We ran r²SCAN with HSE06 band edges on the palladium interstitial in cubic Y2O3 (space group Ia-3) (remark: further charges may be stable) and found that its transition level above valence band (+4/+3) is 0.80 eV, its transition level below conduction band (+4/+3) is 4.85 eV, its transition level above valence band (+3/+2) is 1.29 eV, its transition level below conduction band (+3/+2) is 4.36 eV, its transition level above valence band (+2/+1) is 2.04 eV and its transition level below conduction band (+2/+1) is 3.61 eV. When the (101) surface plane of BaPdSi3 (space group I4mm) (top layer half a plane of Ba, then Si and Pd) is calculated with r²SCAN, the work function is 2.34 eV. When the (102) surface plane of Sr2RhF7 (space group P21/c) (top layer 4 F, then F, from the bulk band edges) is calculated with r²SCAN, the electron affinity is 4.31 eV. We ran HSE06 on Al vacancy in CuZn2AlS4 (space group I-42m) and found that its transition level above valence band (0/-1) is 1.21 eV, its transition level below conduction band (0/-1) is 1.88 eV, its transition level above valence band (-1/-2) is 1.26 eV, its transition level below conduction band (-1/-2) is 1.82 eV, its transition level above valence band (-2/-3) is 1.76 eV and its transition level below conduction band (-2/-3) is 1.32 eV. When the (100) surface plane of LiYbAs (space group Pnma) (top layer Yb, then Yb) is calculated with r²SCAN, the work function is 3.29 eV. When substitutional promethium on the neodymium site in KNdS2 (space group R-3m) is calculated with HSE06 (remark: 4f levels left out), the transition level above valence band (+2/0) is 0.04 eV and the transition level below conduction band (+2/0) is 3.09 eV. When a sulfur–tin defect pair (S_O–Sn_Si) in alpha-quartz SiO2 is calculated with r²SCAN, the transition level above valence band (+1/0) is 0.60 eV. We ran r²SCAN on the (11-21) surface plane of SrAu5 (space group P6/mmm) (top layer Au, then SrAu4 and, on the other side, top layer SrAu4, then Au) and found that its mean surface energy is 0.83 J/m² and its mean tensile surface stress averaged over directions is 1.3 N/m.